Simulation summary

Calculations on the (100) surface of ZrTiSi4 (Pmma) (3.6 Å film) with r2SCAN+D3(BJ) yield a surface energy of 1.92 J/m².
Calculations on the (11-20) face of titanium chromium carbide TiCrC (R3m, No. 160) (5.9 Å thin film) with DFT (LDA) (remark: doubtful: it includes the strain energy of another functional's geometry) yield a surface energy of 3.38 J/m².
With PET-MAD-S 1.6 (machine-learned potential), we obtain for the (110) surface of AgAl3 (P4/nmm) (4.1 Å film) a surface energy of 1.07 J/m².
With DFT-HSE06, we obtain for the (010) surface of Pd3Ag2Sn (Cmmm) (18.4 Å film) (remark: doubtful: it includes the strain energy of another functional's geometry) a surface energy of 1.03 J/m².
With DFT-HSE06, we obtain for the (100) face of Ba2Sr6Ca intermetallic (C2/m, No. 12) (18.7 Å thin film) (remark: doubtful: it includes the strain energy of another functional's geometry) a surface energy of 0.39 J/m².
With Stillinger-Weber (force field), we obtain for the (10-10) face of Zn6S5Se (P31m, No. 157) (17.2 Å thin film) a surface energy of 1.16 J/m².
With MACE-MPA-0 (machine-learned potential), we obtain for the (001) surface of YScIr (Pnma) (12.8 Å film) a surface energy of 0.97 J/m².
Calculations on the (11-20) face of Cu3Sn intermetallic (P6_3/mmc, No. 194) (11.0 Å thin film) with DFT (LDA) (remark: doubtful: it includes the strain energy of another functional's geometry) yield a surface energy of 1.59 J/m².
Calculations on the (010) surface of Sc2NiAs (Amm2) (7.3 Å film) with DFT-r2SCAN yield a surface energy of 1.67 J/m².
Calculations on the (100) face of ZnInNO (Pca2_1, No. 29) (5.9 Å thin film) with DFT-r2SCAN yield a surface energy of 1.11 J/m².
With DFT-PBEsol, we obtain for the (100) surface of HfSbTe (Immm) (5.8 Å film) a surface energy of 1.11 J/m².
With DFT-HSE06, we obtain for the (100) face of RhPt3 intermetallic (I4/mmm, No. 139) (3.9 Å thin film) (remark: doubtful: it includes the strain energy of another functional's geometry) a surface energy of 2.16 J/m².
Calculations on the (110) face of Ta5Mo4Co intermetallic (P4/mmm, No. 123) (4.5 Å thin film) with EAM (force field) yield a surface energy of 2.11 J/m².
With r2SCAN+D4, we obtain for the (010) face of calcium copper oxide Ca3Cu2O5 (Immm, No. 71) (3.8 Å thin film) a surface energy of 1.43 J/m².
Calculations on the (110) face of RuCo2GeSi2 (P4mm, No. 99) (8.1 Å thin film) with DFT-HSE06 (remark: doubtful: it includes the strain energy of another functional's geometry) yield a surface energy of 1.22 J/m².
Calculations on the (001) face of lanthanum antimonide La2Sb (P4/nmm, No. 129) (9.0 Å thin film) with PET-OMat-S (machine-learned potential) yield a surface energy of 0.54 J/m².
With r2SCAN+D3(BJ)-ATM, we obtain for the (010) face of In3Ga2P4Sb (Cm, No. 8) (4.1 Å thin film) (remark: doubtful: it includes the strain energy of another functional's geometry) a surface energy of 0.65 J/m².
Calculations on the (110) face of Ga2PBi (I-42d, No. 122) (10.4 Å thin film) with PET-MAD-S 1.6 (machine-learned potential) yield a surface energy of 0.52 J/m².
Calculations on the (010) surface of Sc6IrCo5 (Cmmm) (6.6 Å film) with vdW-DF-cx (remark: doubtful: it includes the strain energy of another functional's geometry) yield a surface energy of 2.28 J/m².
With DFT (LDA), we obtain for the (110) face of VRh2Ga intermetallic (P4/mmm, No. 123) (7.9 Å thin film) (remark: doubtful: it includes the strain energy of another functional's geometry) a surface energy of 2.34 J/m².
With HISS, we obtain for the (100) surface of ZrTiAs2Te2 (Imm2) (3.6 Å film) (remark: doubtful: it includes the strain energy of another functional's geometry) a surface energy of 0.70 J/m².
Calculations on the (11-20) face of HgAsP (R3m, No. 160) (7.0 Å thin film) with MACE-MPA-0 (machine-learned potential) yield a surface energy of 0.30 J/m².
Calculations on the (010) surface of RbCl2F (Cm) (4.6 Å film) with PET-MAD-S 1.6 (machine-learned potential) yield a surface energy of 0.13 J/m².
With MS-B86bl, we obtain for the (100) surface of PbBiO2F (P21/m) (12.3 Å film) (remark: doubtful: it includes the strain energy of another functional's geometry) a surface energy of 0.21 J/m².
With r2SCAN+rVV10, we obtain for the (100) face of indium gallium arsenide InGa4As5 (I-4m2, No. 119) (4.1 Å thin film) a surface energy of 0.66 J/m².
Calculations on the (100) face of tin telluride Sn2Te5 (C2/m, No. 12) (11.7 Å thin film) with DFT (LDA) (remark: doubtful: it includes the strain energy of another functional's geometry) yield a surface energy of 0.18 J/m².
With DFT-r2SCAN, we obtain for the (100) face of lanthanum cobalt oxide LaCoO3 (Pnma, No. 62) (10.6 Å thin film) a surface energy of 1.34 J/m².
Calculations on the (10-11) surface of LaC8 (P6/mmm) (12.7 Å film) with PET-MAD-S 1.6 (machine-learned potential) yield a surface energy of 0.83 J/m².
With DFT-HSE06, we obtain for the (11-20) face of titanium sulfide TiS (P6_3/mmc, No. 194) (4.8 Å thin film) (remark: doubtful: it includes the strain energy of another functional's geometry) a surface energy of 1.12 J/m².
Calculations on the (001) face of BaPdZn2 intermetallic (Cmcm, No. 63) (3.8 Å thin film) with r2SCAN+SOC (remark: doubtful: it includes the strain energy of another functional's geometry) yield a surface energy of 0.72 J/m².
Calculations on the (11-20) surface of CdHgS2 (P3m1) (8.3 Å film) with DFT-HSE06 (remark: doubtful: it includes the strain energy of another functional's geometry) yield a surface energy of 0.27 J/m².
With DFT-r2SCAN, we obtain for the (10-10) face of Mg4Pd2Ag3 intermetallic (P-3m1, No. 164) (15.6 Å thin film) a surface energy of 1.20 J/m².